amorphous WO3 with an OH density of 4.1 nm⁻², as a model of native W oxide, reaction O-H* + Ru(PhEt)(Et-chd) → O-Ru(Et-chd)(PhEt·H)* (Ru(PhEt)(Et-chd) = (1-ethyl-1,4-cyclohexadiene)(ethylbenzene)ruthenium), slab cell with a surface area of 1.46 nm²
functional: HSE06-D3(BJ)//r2SCAN+rVV10
remark: not checked against measurements; its electronic state is in doubt; one patch of a glass that a learned potential made; the path runs on past a lower product
reaction energy to the adsorbed products, relative to the separated reactants: -1.32 eV

amorphous SiO2 sandwiched between Ru(0001) electrodes with 1.1 additional O atoms/nm², O atom (bonded to 2 Si at 1.62 to 1.67 Å with an angle of 127°; 2.6 Å from the defect's centre; 4.1 Å into the amorphous SiO2 from the electrode's outer plane) at an O vacancy (3.8 Å into the amorphous SiO2 from the electrode's outer plane) in a stack
functional: LAK ΔSCF on r2SCAN geometries
remark: atoms' shifts narrowly missed their lab check; one small model of the interface; the oxide's binding energies are probably too high
O 1s core-level binding energy referenced to EF and calibrated against one experimental peak: 532.41 eV

4H-SiC [P63mc], vacancy of Si, 4H polytype, charge -3, spin 1/2, on the quasi-cubic site of Si, about Cs symmetry, nucleus: Si with 4 C at 1.84 to 1.90 Å, 1.84 Å from the atom with the most spin
functional: r2SCAN on HSE06 geometries
∫(ρ↑ − ρ↓) dV over the atom's Voronoi cell: 0.009 electrons

gas-phase reaction Zr(NMe2)3(NEt2) → Zr(NMe2)3 + NEt2
functional: a collision-limit estimate on ωB97M(2)//PBE0-D3(BJ)
remark: not checked against measurements
log10(k∞,max/s⁻¹) at 200 °C: -21.3
log10(k∞,max/s⁻¹) at 300 °C: -14.2
log10(k∞,max/s⁻¹) at 400 °C: -9.1

bare Ru(0001), reaction [C2H5S]* + HfCl4 → Cl* + [C2H5S]HfCl3 at a full inhibitor layer of ethanethiol (bound by EtSH → C2H5S* + ½ H2; 6.3 per nm²), 1.57 nm² cell, gas at 10 Pa
functional: transition-state theory on optB88-vdW//r2SCAN+rVV10
remark: not checked against measurements; from a constrained structure, not a true saddle; with estimated vibrations
Arrhenius activation energy of the reaction from the adsorbed state at 250 °C: 1.69 eV
log10[k(250 °C)/s⁻¹] for the adsorbed precursor state reacting: -4.2
lg of the reactive collision probability at the surface at 250 °C: -17.7

N_O in a-InGaZnO4 (cooling rate 3 K/ps), site-averaged
functional: HISS
remark: a learned potential made the glass; not checked against measurements, and a related check on crystals missed
trap depth Ec − Et (-1/+1): 1.36 eV
trap level Et − Ev (-1/+1): 2.16 eV

antiferrodistortive strontium titanate, magnesium at the titanium position (Mg_Ti), charge -1, spin 1/2, about C1 symmetry, nucleus: Ti with 6 O at 1.87 to 2.08 Å, 1.95 Å from the atom with the most spin
functional: r2SCAN on HSE06 geometries
remark: this charge is never the stable one; some of the distortion may be the host's own; in a test radical the isotropic part was over 25% off the all-electron value
A_iso(⁴⁷Ti): 5.85 MHz
axial component of the ⁴⁷Ti hyperfine tensor, (A∥ − a_iso)/2: -0.19 MHz

interstitial C at the asymmetric 52.2° grain boundary (3 -4 0)/(2 -11 10) (Σ75) in fcc Cu, site ranked 1 of 70 from the most stable by a learned potential, 1.04 solute atoms per nm²
functional: r2SCAN
closest C-Cu approach: 2.02 Å
QTAIM (Bader) atomic charge of the C solute: -1.03 e
volume of the Voronoi polyhedron around the C solute: 7.8 Å³

subsurface interstitial C under the Al/Rh-terminated RhAl(110) surface, 1.3 C atoms/nm², most stable site 2.15 to 4.3 Å deep
functional: rev-vdW-DF2
maximum displacement of the host atoms: 0.53 Å
elastic energy of the host crystal: 1.27 eV

FSG dielectric (SiOF) with [F] = 7 at.% (Si36F8O68), reaction Si-O + HF → Si-F + H-O of one molecule with one Si-O bond, at one 1.62 Å bond picked for a low transition state, with the attacked Si bonded to 1 F and 3 O, and the leaving O to 2 Si at an angle of 122° to the bond, in the product
functional: r2SCAN+rVV10
remark: the glass is a bond-switching model; the attacked bond doesn't fully break
q_Bader(attacked Si): 3.28 e
Bader charge q(O) of the leaving atom: -1.47 e
Bader charge on the F atom of the molecule: -0.85 e
net Bader charge on the transferring H: 0.67 e

monoclinic hafnium oxide, silicon at the hafnium position (Si_Hf), -1 charge state, S = 1/2, symmetry close to C1
functional: PBEsol on HSE06 geometries
total hafnium spin population: 0.07 electrons
total oxygen spin population: 0.37 electrons
total silicon spin population: 0.56 electrons

the gas-phase reaction WCl4 → WCl3 + Cl
functional: a collision-limit estimate on PBE0-D3(BJ)
remark: not checked against measurements
log10(k∞,max/s⁻¹) at 200 °C: -23.6
log10(k∞,max/s⁻¹) at 300 °C: -16.5
log10(k∞,max/s⁻¹) at 400 °C: -11.5

aqueous equilibrium [Ti(OH)4(H2O)2] + H3P2O7⁻ + H⁺ ⇌ [TiO(H2P2O7)(H2O)3] + 2 H2O, ligand, in any protonation state: pyrophosphate
functional: ωB97M-V/SMD//B3LYP-D4 with 12 explicit outer waters
remark: not checked against measurements, and ωB97M-V/SMD's mean absolute error on binding constants is 1.8 log units; a species often fell apart among outer waters
log Keq at 25 °C: 13.3
standard reaction Gibbs energy at 25 °C: -75.9 kJ/mol

Si–N bond cleavage in Si(OH)3-NHSi(CH3)3 (a cluster model of SiCN) by OH⁻ in aqueous solution, microsolvated by 3 extra waters, 1 mol/L etchant, associative route
functional: LC-ωPBE-D3(BJ)/SMD//B3LYP-D4
remark: this method missed its lab check; ωB97M-V's Si-N barriers are far below those from measured etch rates
free energy of activation ΔG_act (25 °C, max. rise from reactants or any prior minimum): 56.6 kJ/mol
log10 k (Eyring, per bond, k in s⁻¹, 25 °C, 1 M etchant): 2.9

CHCHCHCHCHCHCCH adsorbed on Al-terminated θ-CuAl2(001)
functional: rev-vdW-DF2
remark: this method missed its lab check
E_f (vs. CH4(g), H2(g)): 8.29 eV

otherwise hydrogen-terminated Si(001)-2×1 surface, reaction SnCl2(g) → SnCl2* (addition to dangling bonds; the Sn atom bridges the two sites) at the two atoms of one dimer (bare Ge and bare Ge), lateral cell size 2.36 nm²
functional: r2SCAN+rVV10
remark: not checked against measurements
reaction energy ΔEr with respect to the isolated reactants: -1.34 eV

B1-phase AlN with In occupying 8.33% of cation sites, cell and ions relaxed to zero stress, single Al44In4N48 SQS cell
functional: HSE06 on r2SCAN+rVV10 geometries
remark: not checked against measurements
E_VBM − E_VBM(wurtzite), aligned at the anions: 0.52 eV
CBM offset from the wurtzite phase with alignment at the anions: 1.46 eV

amorphous Si3N4 film surface with NH2 and NH site densities of 4.3 and 4.3 nm⁻², respectively, reaction N-H* + MoO2Cl2 → N-MoO2Cl* + HCl at a full inhibitor layer of CF3COOH (bound by CF3COOH + NH2* → C2O2F3* + NH3; 3.4 per nm²), at a gas pressure of 10 Pa, in a 1.16 nm² simulation cell
functional: transition-state theory on r2SCAN+rVV10
remark: not checked against measurements; its edge-sharing tetrahedra may be unusually reactive; one patch of a glass that a learned potential made; the slab has a lower form; with estimated vibrations
Arrhenius activation energy of the reaction from the adsorbed state at 400 °C: 1.37 eV
log₁₀ of the Arrhenius prefactor for the surface reaction starting from the adsorbed state, in s⁻¹, at 400 °C: 13.2
log10[k(400 °C)/s⁻¹] for the adsorbed precursor state reacting: 2.9
log kb (base 10, backward reaction, s⁻¹) at 400 °C: 10.5
lg of the reactive collision probability at the surface at 400 °C: -8.7

aqueous cleavage of the B-O bond of [B(OH)3-OSiH3]⁻ (a cluster model of borosilicate glass) by H3PO4, dissociative mechanism, 3 additional explicit waters, etchant concentration 1 mol/L
functional: PBE0-D3(BJ)/SMD//B3LYP-D4
remark: this method missed its lab check
Gibbs energy change ΔG for forming the prereaction complex from the separated reactants at 25 °C: -20.2 kJ/mol
Gibbs energy of the first transition state relative to the separated reactants (B-O breaks, 25 °C): -1.2 kJ/mol
free energy of the bond-cleaved intermediate (no replacement group bound) with respect to the isolated reactants at 25 °C: -47.0 kJ/mol
Gibbs free energy of TS2 (B–O bond formation) relative to the separated reactants at 25 °C: -3.8 kJ/mol
G(product complex) − G(separated reactants) at 25 °C: -13.5 kJ/mol

OH-terminated amorphous Ta2O5 (4.7 OH nm⁻²), reaction MoCl5 → MoCl4* + Cl* at a full inhibitor layer of aniline (bound by aniline + OH* → C6H6N* + H2O; 3.9 per nm²), less one molecule per cell,, at a gas pressure of 10 Pa, in a 1.27 nm² simulation cell
functional: transition-state theory on HSE06-D3(BJ)//r2SCAN+rVV10
remark: not checked against measurements; an unconfirmed saddle; one patch of a glass that a learned potential made; the adsorbed precursor is ionized, so this holds only at about one per cell; the slab has a lower form; with estimated vibrations
log10[k(400 °C)/s⁻¹] for the adsorbed precursor state reacting: 7.8

neutral P atom interacting with a neutral S atom in vacuum, collision treated classically, repulsive wall only, lowest state found, as a function of relative translational energy
functional: scalar-relativistic LDA
remark: not checked against measurements
momentum transfer cross-section σmt at a collision energy of 100 eV: 3.08 Å²
momentum transfer cross-section σmt at a collision energy of 300 eV: 1.66 Å²
momentum transfer cross-section σmt at a collision energy of 1000 eV: 0.744 Å²
momentum transfer cross-section σmt at a collision energy of 3000 eV: 0.311 Å²

hexagonal La2O3 [P-3m1], Ge on La's site next to N on O's site, charge +2, at a 4-fold site of O, C1 symmetry, local vibrational mode: the 3rd highest of 3 found about its light atoms
functional: r2SCAN
remark: further local modes may be missing
mode kinetic energy fraction on the defect N: 0.48
modal KE fraction (nearby O, higher value of 2): 0.17
squared amplitude of the normalized mass-weighted eigenvector on a Ge atom 1.85 Å from the defect N: 0.12
squared amplitude of the normalised mass-weighted eigenvector on one O atom at a distance of 1.51 Å from the defect N: 0.11
fractional contribution of a nearby oxygen atom to the kinetic energy of the mode (lesser of 2 such contributions): 0.07
vibration angle of the defect's N atom with respect to the c-axis: 77 deg

MoO(OH)Br2* → MoOBr2* + OH* on hex. MoSi2(10-11) (Si-term.)
functional: harmonic transition-state theory on optB88-vdW//rev-vdW-DF2
remark: the same calculation in rev-vdW-DF2 missed its lab check on barriers
log10 of the forward rate constant in s⁻¹ at 200 °C: 9.8
log10 of the forward rate constant in s⁻¹ at 300 °C: 10.3
log10 of the forward rate constant in s⁻¹ at 400 °C: 10.7
300 °C reverse rate constant per site at unit coverages, log10(k/s⁻¹): 2.6

the gas-phase abstraction HfI4 + H → HfI3 + HI
functional: PBE0-D3(BJ)//ωB97X-D3(BJ)
remark: the same calculation in ωB97M-V missed its lab check on activation energies; the saddle lies below the separated products; a lower saddle may exist; part of the path wasn't followed, so the barrier may be higher; strong spin-orbit coupling is left out
transition-state enthalpy at 298 K (relative to the separated reactants, doublet path): 43.5 kJ/mol

O vacancy near the interface of SiO2 on relaxed Si0.25Ge0.75(001), 0.1 Å into the Si0.25Ge0.75 from interface 1, total charge 0, reaction: Si-Si + H2 → Si-H + H-Si
functional: HSE06
remark: one path at one site in one model; not checked against measurements
reverse energy barrier: 1.75 eV

free-standing (110)-cut slab of CaF₂-type CeO2 (Fm-3m) containing 8 cation planes, with 4 adsorbed HF per face in a 42 Å² surface unit cell
functional: r2SCAN+rVV10
remark: not checked against measurements; sensitive to the arrangement of H; the k-mesh can miss a band edge
electron affinity (EA) based on the bulk conduction band edge, averaged over the top and bottom surfaces: 5.49 eV

YPt2Sn [No. 194], r2SCAN lattice parameters and atomic positions
functional: HSE06 + Boltzmann transport with a constant relaxation time
remark: the same calculation in r2SCAN missed its lab check on Hall coefficients for a constant mean free path; so anisotropic that a polycrystal's value can lie far from the mean
low-field Hall coefficient R0 for H ∥ a at T = 295 K: 1.95 ×10⁻¹⁰ m³/C
low-field ordinary Hall coefficient RH at 295 K for B ∥ c: 5.59 ×10⁻¹⁰ m³/C
ordinary Hall coefficient R0 in the weak-field limit at 295 K, averaged over directions (negative for electron-like carriers): 3.16 ×10⁻¹⁰ m³/C

CH3CHC on Si-terminated TaSi2(10-12)
functional: rev-vdW-DF2
remark: this method missed its lab check
E_f (vs. CH4(g), H2(g)): 2.24 eV

amorphous Ga-Zn oxide (Ga:Zn = 1:2), O atom (bonded to 3 Zn; to 4 Zn without the defect; 3.18 Å from the defect) at an O vacancy (charge +2; the missing O was bonded to 2 Ga and 2 Zn; nearest metals Zn at 1.6 Å, Zn at 2.1 Å, Ga at 2.4 Å, Ga at 2.9 Å and Zn at 3.1 Å)
functional: r2SCAN
remark: such values missed their lab check; a learned potential made the glass; includes a lasting rearrangement of the glass
electric quadrupole coupling constant C_Q of the O-17 nucleus: 5.08 MHz
electric field gradient asymmetry parameter: 0.38

polar orthorhombic (Pca21) Hf0.5Zr0.5O2 with Ce on 6.25% of the cation sites, (111) film at -1% biaxial strain, one quasi-random Hf15Zr15Ce2O64 cell, uniform polarization reversal with the polar and spacer layers swapping roles
functional: r2SCAN
remark: not checked against measurements
ΔE between final and initial polarization states, E_final − E_initial, with dopants kept on their original sites: -0.7 meV per formula unit
Ps along c (ΔP/2): 50.8 μC cm⁻²

one Hf atom filling a single Al vacancy 2.1 Å beneath the Al/Ni-terminated (110) facet of NiAl
functional: rev-vdW-DF2
Hf z-coordinate relative to the top atoms of the clean slab (positive towards vacuum): -2.01 Å
off-centre displacement of the hafnium atom: 0.11 Å
r(Hf–nearest Ni): 2.49 Å
r(Hf–nearest Al): 2.92 Å
q_Bader(Hf): 1.29 e
maximum displacement of the host atoms: 0.18 Å

SiHF3* on Co/Si-terminated CoSi(100)
functional: detailed balance with unit sticking on r2SCAN+rVV10//rev-vdW-DF2
remark: the same calculation in rev-vdW-DF2 missed its lab check on binding energies; the slab's lower magnetic state isn't used
log₁₀ of the desorption rate coefficient in s⁻¹ at 200 °C: 1.4
log₁₀ of the desorption rate coefficient in s⁻¹ at 300 °C: 3.9
log₁₀ of the desorption rate coefficient in s⁻¹ at 400 °C: 5.7